Simulation summary

| Formula | System | Theory | Remark | ΔE_seg for the most stable segregation site, bulk Ru substitutional reference (negative = attractive) [eV] |
|---|---|---|---|---|
| Ti at the (11-24)[1-100] symmetric tilt grain boundary in hcp Ru | one solute atom per 0.65 nm² | DFT (PBEsol) | the same calculation in r2SCAN missed its lab check | -0.42 |